## ordered Ta0.5Nb2.5Co (I4/mmm, tetragonal)
DFT (PBEsol) results
ρ: 10.08 g/cc
avg. NN distance rNN: 2.708 Å
lattice constant a: 4.521 Å
lattice constant c: 12.30 Å
average of the 8 shortest interatomic distances from the Co site: 2.687 Å

## Lu2Ge2O7 (C2/m)
DFT (r2SCAN) results
ρ: 6.756 g/cc
avg. NN distance rNN: 1.828 Å
lattice constant a: 6.861 Å
b-axis lattice constant: 8.991 Å
lattice constant c: 4.953 Å
β (conventional cell): 102.4 °